{"compound": "Bi3Ga3Cr2O12", "space_group": "Ia-3d", "method": "r2SCAN+U", "net magnetization [μB/atom]": 0.00}
{"compound": "ScGa3P4", "space_group": "P-43m", "method": "HSE06", "mean atomic volume [Å^3/atom]": 21.9}
{"compound": "CsIF8", "space_group": "I4mm", "method": "r2SCAN", "crystal density [g/cm^3]": 3.97, "E_coh per atom [eV/atom]": 2.69}
{"compound": "RbMnH₃", "space_group": "P6₃/mmc, No. 194", "method": "r2SCAN+rVV10", "largest atom-resolved magnetic moment [μB]": 3.64, "volume magnetization μ0M [T]": 0.00, "energy of the lowest non-ferromagnetic order relative to the ferromagnetic state [meV per magnetic atom]": -159}
{"compound": "AlTeI", "space_group": "P2₁/m, No. 11", "method": "diffusion Monte Carlo on cohesion (with LDA's fixed nodes)", "E_coh (DMC) [eV/atom]": 3.10}
{"compound": "AlSbO₄ (aluminum antimonate)", "space_group": "I4₁md, No. 109", "method": "DD-r2SCANH with spin-orbit coupling", "offset of the lowest direct gap above the band gap computed with DD-r²SCANH [eV]": 0.00}
{"compound": "La2Mn2O7", "space_group": "Cmc21", "method": "r2SCAN", "mean atomic volume [Å^3/atom]": 11.8}
{"compound": "Li5Zr4N7", "space_group": "R3m", "method": "r2SCAN", "net magnetization [μB/atom]": 0.00}
{"compound": "Fe4V2O11", "space_group": "P321", "method": "r2SCAN+rVV10", "crystal density [g/cm^3]": 4.12, "energy relative to competing phases [meV atom⁻¹]": 88, "E_coh per atom [eV/atom]": 5.55}
{"compound": "CsK₂YCl₆", "space_group": "Fm-3m, No. 225", "method": "HSE06", "calculated band-gap energy [eV]": 5.59}
{"compound": "LiBaNi4As3", "space_group": "Cmcm", "system": "no spin", "method": "r2SCAN", "calculated band-gap energy [eV]": 0.00}
{"compound": "FeGaAl", "space_group": "Fdd2, No. 43", "method": "r2SCAN", "formation energy [eV/atom]": -0.13}